LAK on r²SCAN geometries gives an O atom (bonded to 3 Ga; 2.41 Å from the defect) at interstitial H (charge +1; as a hydroxyl; nearest metals Ga at 2.3 Å, Ga at 2.6 Å, Ga at 2.7 Å, Ga at 2.7 Å and Ga at 2.9 Å) in Ga2O3 with an amorphous structure (remark: such values missed their lab check; a learned potential made the glass) a quadrupole coupling C_Q of ¹⁷O of 4.14 MHz. PBEsol on rescaled r²SCAN geometries predicts that Cl trapped at a vacancy of V in V2AlC in P63/mmc (Cl next to 3 V, one Al atom moved from its own site to a site of V, including the vacancy's formation, Cl taken from HCl with release of H2, removed V referred to the pure element) (remark: not checked against measurements) has a solution energy (without zero-point energy) of 3.98 eV and a solution energy (with zero-point energy from r2SCAN) of 3.98 eV. r2SCAN meta-GGA predicts that cubic ZrN (zirconium nitride) in Fm-3m, #225 (under uniaxial tension along [111], all other stress components relaxed) has a distance between the Zr-N neighbours that the load stretches most (at 0% tensile strain) of 2.293 Å, a distance between the Zr-N neighbours that the load stretches most (at 1% tensile strain) of 2.296 Å, a distance between the Zr-N neighbours that the load stretches most (at 2.5% tensile strain) of 2.302 Å, a distance between the Zr-N neighbours that the load stretches most (at 5% tensile strain) of 2.312 Å, a distance between the Zr-N neighbours that the load stretches most (at 7.5% tensile strain) of 2.323 Å and a distance between the Zr-N neighbours that the load stretches most (at 10% tensile strain) of 2.337 Å. rev-vdW-DF2 predicts that Al(CH3)3 on the Al/Ni-terminated (110) surface of NiAl at an initial PF3 coverage of 2.1 nm⁻² (surface cell area 0.94 nm²) has a net Bader charge on the adsorbate of -0.08 e, a work function change on adsorption of -0.16 eV and a highest harmonic wavenumber of the adsorbate of 3014 cm-1. HSE06 on r²SCAN geometries predicts that an O atom (bonded to 3 In and 1 Zn; 3.75 Å from the defect) at an O vacancy with one H 2.8 Å away (charge -1; as H on metal; the missing O was bonded to 3 In; the metals nearest to the vacant site are In at 1.4 Å, Zn at 2.0 Å, Zn at 2.4 Å, In at 2.5 Å and Zn at 3.2 Å) in amorphous ternary oxide containing indium and zinc in a mole ratio of 2 to 1 (remark: such values missed their lab check; a learned potential made the glass; the structure isn't a minimum in HSE06; it may ionize in a larger cell; metals trap two of the electrons, and in HSE06 such forms are almost never as stable as charge +1) has a quadrupole coupling C_Q of ¹⁷O of -2.91 MHz. LAK on r²SCAN geometries gives an O atom (bonded to 3 Ga at 1.89 to 1.91 Å) in amorphous ternary oxide containing gallium and zinc in a mole ratio of 1 to 1 (defect-free, melt-quenched sample 5) (remark: such values missed their lab check; a learned potential made the glass) a quadrupole coupling C_Q of ¹⁷O of 4.78 MHz. rev-vdW-DF2 predicts that the band of the bend of OH bonded to Si (mixed with the Si-O stretch of OH bonded to Si; motion of the slab's own bonds; the 2nd highest in wavenumber of 3 such; one mode per cell) at the reacting site before the step Hf-O-H* + ZrCl4 → Hf-O-ZrCl3* + HCl (earlier: HfCl4 binds at O-H and loses Cl as HCl, then H2O replaces the grafted group's Cl with OH, releasing HCl (three times)) on α-cristobalite SiO2(101) with 4.9 single silanols per nm² (1.6 nm² cell) (remark: such values missed their lab check in r2SCAN+rVV10) has a harmonic wavenumber of 977 cm-1. LAK on r²SCAN geometries gives an O atom (bonded to 1 Ga and 2 Zn; 3.82 Å from the defect) at interstitial H (charge -1; as a hydroxyl; nearest metals Zn at 2.6 Å, Zn at 2.7 Å, In at 3.0 Å, Ga at 3.5 Å and In at 3.8 Å) in amorphous InGaZnO4 of low density (4.75 g/cm³) (remark: such values missed their lab check; a learned potential made the glass; the structure isn't a minimum in HSE06; metals trap two of the electrons, and in HSE06 such forms are almost never as stable as charge +1; includes a lasting rearrangement of the glass) a quadrupole coupling C_Q of ¹⁷O of 5.25 MHz. DFT (PBEsol) gives the band of the W-F stretch of F bonded to Hf and W (mixed with the Hf-F stretch of F bonded to Hf and W; skeletal bend at W bonded to five F and two O; one mode per cell) at the reacting site after the step O-H* + WF6 → O-WF5* + HF on hydroxylated monoclinic HfO2(-111), with 2.3 terminal OH and 2.3 bridging OH per nm² (1.3 nm² cell) (remark: other bonds also changed, which the equation doesn't show; the product may have lower forms) a mean length of the stretching bonds of 2.093 Å. r2SCAN meta-GGA predicts that an O atom (neighbours Ga at 1.87 Å (which has 5 O), Zn at 1.95 Å (4 O), In at 2.03 Å (5 O); 2.87 Å from the defect) at interstitial H (charge -1; as H on metal; nearest metals Zn at 1.5 Å, Zn at 1.8 Å, Zn at 1.9 Å, Zn at 2.9 Å and Zn at 3.4 Å) in amorphous oxide with a metal composition of In:Ga:Zn = 2:1:3 (remark: not checked against measurements; a learned potential made the glass; usually not the lowest form at this charge; includes a lasting rearrangement of the glass; without the cell's charged background, about 0.2 eV higher per unit of positive charge; with the core hole its sign may differ) has an initial-state O 1s binding-energy shift (relative to its element's mean in the defect-free film) of -0.60 eV and an initial-state O 1s binding-energy shift (relative to the same atom without the defect) of -0.73 eV. TASK on r²SCAN+rVV10 geometries gives a shorted capacitor of polar (Pca21) ZrO2 (001) between W(110) electrodes (10 cation planes thick, bcc W strained to fit the film, abrupt single-domain model, polarization counted from cubic fluorite) (remark: not checked against measurements) an out-of-plane electric field in the film (negative if it opposes the polarization) of 1.4 MV/cm. HSE06 ΔSCF on r²SCAN+rVV10 geometries gives an In atom (in C2H6In; bonded to 2 C, and to O of the surface) of reacted InMe3 (split into C2H7InO (with OH from the slab, with no bond to the surface) and CH3 (on Si)) on Si(111) with OH chemisorbed on all top-layer Si atoms, one per atom (surface coverage 0.87 nm⁻²) (remark: its lab check passed, but had no case like this; an idealized termination; its calibration, in a metal, may not carry over; other products may be lower; less sure, as electrons probably drifted into a level that the hole pulls down) a core-level In 3d5/2 binding energy (from the vacuum level of the adsorbate-free surface, calibrated to one measured line) of 450.27 eV. r²SCAN+rVV10 predicts that a C atom (bonded to 3 H and C) of intact adsorbed BuSH on clean Ge(100)-p(2×2) surface with asymmetric dimers (surface coverage 0.78 nm⁻²) has a bond length C-H of 1.09 Å, a bond length C-C of 1.52 Å and a height above the adsorbate-free surface's top heavy atom of 1.9 Å. HSE06 hybrid DFT gives interstitial H near the interface of amorphous Al2O3 on amorphous Si3N4 (4.6 Å into the amorphous Al2O3 from interface 1, bonded to 1 O at charge +1, bonded to 1 Al at charge -1, Fermi level at the VBM of amorphous Si3N4, against H2 molecules) (remark: one site in one model; the H stays a proton, with its electrons on the stack's own atoms; not checked against measurements) a formation energy (charge 0) of 1.78 eV. HSE06 hybrid DFT gives C on Al's site next to La on Al's site in α-Al2O3 in R-3c (charge 0, spin 1/2, about C1 symmetry, nucleus: Al with 6 O at 1.83 to 1.98 Å, 2.67 Å from the atom with the most spin) a quadrupole coupling eQVzz/h of ²⁷Al of 1.26 MHz, a field-gradient asymmetry η of 0.81, a net spin on the atom (in its Voronoi cell) of 0.009 electrons, a net s spin on the atom (in its PAW sphere) of 0.003 electrons, a net p spin on the atom (in its PAW sphere) of 0.004 electrons and a net d spin on the atom (in its PAW sphere) of 0.002 electrons. HSE06 ΔSCF on r²SCAN geometries gives an O atom (of a hydroxyl; neighbours Zn at 2.06 Å (which has 4 O), Zn at 2.07 Å (4 O), In at 2.18 Å (6 O); H at 0.979 Å; 0.98 Å from the defect) at interstitial H (charge +1; as a hydroxyl; nearest metals Zn at 2.3 Å, Zn at 2.5 Å, Zn at 2.5 Å, Zn at 2.5 Å and In at 2.6 Å) in amorphous ternary oxide containing indium and zinc in a mole ratio of 1 to 3 (remark: a learned potential made the glass; without the cell's charged background, about 0.2 eV higher per unit of positive charge) a core-level O 1s binding-energy shift (relative to its element's mean in the defect-free film) of 2.00 eV. r2SCAN meta-GGA predicts that diffusion of the interstitial O along the coincidence interface of Si-terminated CoSi2(111) with Ru(0001) (matched at 7:13 surface cells, rotated by 5.2°, Ru strained by 2% and 2%) (remark: this method missed its lab check; an idealized interface) has a migration barrier (along [-101]) of 1.65 eV, a migration barrier (along [1-21]) of 1.65 eV, a migration barrier in the easiest direction minus the bulk's of 0.50 eV and a migration barrier in the easiest direction minus the bulk's, plus the segregation energy of -0.22 eV. HSE06 on r²SCAN geometries gives an H on metal at an O vacancy holding one H (charge -1; with two electrons trapped on metals) in amorphous In-Ga-Zn oxide (In:Ga:Zn = 5:1:6) (remark: such values missed their lab check, which had only other elements; a learned potential made the glass; most sites may ionize in a larger cell; some sites aren't minima in HSE06; some sites include a lasting rearrangement of the glass; most sites are probably less stable than at charge +1) a size of the quadrupole coupling C_Q of ²H (mean over the 10 sites where it's bonded to 1 In and 1 Zn) of 0.062 MHz and a size of the quadrupole coupling C_Q of ²H (mean over the 3 sites where it's bonded to 2 Zn) of 0.076 MHz. HISS predicts that C replacing O in hexagonal La2O3 (net magnetization 1 μB (q = +5), 0 μB (q = +4), metastable geometry for q = +5) (remark: it has rearranged away from the named sites; one charge is never the lowest (negative U); an unsure charge correction; such values missed their lab check) has an emission width at 0 K (electron capture at charge +5) of 0.59 eV. r2SCAN meta-GGA gives a pair of substitutional Mo and Ti atoms on the Cu sublattice of cubic Cu in Fm-3m, #225 (108-site cell, d_pair = 4.41 Å, site-to-site distance 4.37 Å, 2 host neighbors in common) a change in the relaxation volume on pairing of -0.2 Å³, a largest displacement of a host atom of 0.06 Å, a Bader charge of Mo of 0.55 e, a shortest Mo-Cu distance of 2.56 Å, a displacement of Mo off the lattice site of 0.01 Å and a Bader charge of Ti of 1.38 e. HSE06 hybrid DFT gives a pair made of substitutional Al and substitutional O in cubic diamond (C) (charge 0, spin 1/2, about Cs symmetry, nucleus: O with 2 C at 1.45 Å and 1 Al at 1.71 Å, part of the defect, 2.09 Å from the atom with the most spin) a principal ¹⁷O hyperfine value (smallest in size) of -166 MHz, a principal ¹⁷O hyperfine value (middle in size) of -167 MHz, a principal ¹⁷O hyperfine value (largest in size) of -205 MHz and a core-polarization part of the isotropic ¹⁷O hyperfine coupling of 7.50 MHz. r²SCAN+rVV10 predicts that O-doped wurtzite Al0.75Sc0.25N with O on 6.25% of anion sites and charge-compensating vacancies on 2.08% of cation sites ((0001) film biaxially strained by +2%, one Al35Sc12N45O3 SQS, P reversal in 48 f.u., lowest path found, path unconstrained) has a volume per cation site (at the transition state) of 22.81 Å³, a c/a ratio (at the transition state) of 1.485 and a theoretical band gap (at the transition state) of 3.3 eV. DFT (PBEsol) gives perovskite-type BaTiO3 in which carbon replaces 1 of the titanium atoms in 8 formula units (R3m phase, no external stress, a ≤ b ≤ c in pseudocubic notation) (remark: the same calculation in PBEsol on the r2SCAN+rVV10 structure missed its lab check; functionals give different forms of the perovskite cell) an optical permittivity along a of 5.40, an optical permittivity along b of 5.40 and an optical permittivity along c of 5.40. optB88-vdW//rev-vdW-DF2 gives the reaction HCOOH* → CHOH* + O* on Ru(10-15) precovered with 5.9 C2H5 per nm² (1.35 nm² cell) (remark: the same calculation in rev-vdW-DF2 missed its lab check on clean surfaces' barriers; the layer has a lower arrangement that the search missed; the layer rearranges into a higher form than its reference, and a lower one may exist; the search may have missed a lower arrangement of the layer) an energy of the transition state relative to the gas-phase reactant of 0.57 eV and an energy of the transition state less that on the clean surface, both relative to the gas of 1.11 eV. HSE06 on r²SCAN+rVV10 geometries predicts that Mg-doped polar orthorhombic Hf0.25Zr0.75O2 (Pca2₁) with Mg on 3.12% of cation sites and charge-compensating vacancies on 1.56% of O sites (fully relaxed, one Zr24Hf7MgO63 SQS, uniform shift-across (SA) switching path through Pbcm, O passing through the cation planes) has a theoretical band gap (at the transition state) of 4.9 eV. r²SCAN+rVV10 predicts that an individual Au adatom on Mo(110) at +3% (tensile) in-plane biaxial strain has a distance to the nearest Mo atom (at the easiest hop's saddle) of 2.62 Å, a height above the clean surface's outermost atom (at the easiest hop's saddle) of 2.14 Å, a Bader charge (at the easiest hop's saddle) of -0.57 e and a magnitude of its Hirshfeld spin moment (at the easiest hop's saddle) of 0.00 μB. LAK on r²SCAN geometries predicts that an O atom (bonded to 2 In and 1 Ga at 1.87 to 2.11 Å) in amorphous In-Ga oxide (In:Ga = 1:2) (defect-free, quenched sample 8) (remark: such values missed their lab check; a learned potential made the glass) has a quadrupole coupling C_Q of ¹⁷O of 5.03 MHz. HSE06 on r²SCAN geometries predicts that Sb_Zn-doped Zn2SnO4 (P4122) at 6.25% site fraction, 1.5×10²¹ Sb/cm³ (neutral impurity under periodic boundary conditions, site surrounded by 4 O, site-symmetry group 2, cell held at the undoped r2SCAN lattice, without spin-orbit coupling) (remark: this method missed its lab check) has a rise of the absorption edge (undoped host with as many electrons in rigid bands) of 1.384 eV, an optical effective mass (undoped host with as many electrons in rigid bands) of 0.454 m_e and a unscreened plasma energy (undoped host with as many electrons in rigid bands) of 2.17 eV. binary-encounter-Bethe (BEB) theory on Hartree-Fock orbitals with an ωB97M-V threshold predicts that gaseous Si(OMe)3(O2CH) (name: (formato)trimethoxysilane) (remark: this method missed its lab check) has a peak total electron-impact ionization cross section of 18.7 Å². r²SCAN ΔSCF on r²SCAN+rVV10 geometries predicts that a Zn atom (in C2H5OZn; bonded to O, and to 2 O of the surface) of the adsorbed product of the step O-ZnEt* + N2O → O-Zn(OEt)* + N2 (earlier: ZnEt2 binds at O-H and loses Et as C2H6) on hydroxylated wurtzite ZnO(0001) surface with 5.6 OH per nm² in bridge sites (surface coverage 0.92 nm⁻²) (remark: its lab check passed, but had no case like this; the slab has an unscreened polarization field; the slab's own field lowers the top's lines by roughly 0.2 eV against the substrate's; its calibration, in a metal, may not carry over; the product may have lower forms) has a core-level Zn 2p3/2 binding energy (from the vacuum level of the adsorbate-free surface, calibrated to one measured line) of 1024.77 eV. PBEsol on HSE06 geometries gives a pair made of Ca replacing Al and Ge replacing Al in wurtzite AlN in P63mc, #186 (charge -1, spin 1/2, about C1 symmetry, nucleus: Ge with 4 N at 1.88 to 2.01 Å, part of the defect and with the most spin) (remark: this charge is never the stable one) a quadrupole coupling eQVzz/h of ⁷³Ge of 38.1 MHz and a net spin on the atom (in its Voronoi cell) of 0.246 electrons. r²SCAN+rVV10 predicts that a surface O atom (bonded to 2 Ti, and to Al of the adsorbate; level with the adsorbate-free surface's top heavy atom; one of 2 alike) beside the adsorbed product of the step AlMe3 → AlMe2* + Me* on pristine (110) facet of rutile-type TiO2 (surface coverage 0.87 nm⁻²) (remark: the product may have lower forms) has a shortest bond length O-Ti of 1.90 Å, a longest bond length O-Ti of 2.00 Å and a bond length O-Al (to the adsorbate) of 1.87 Å.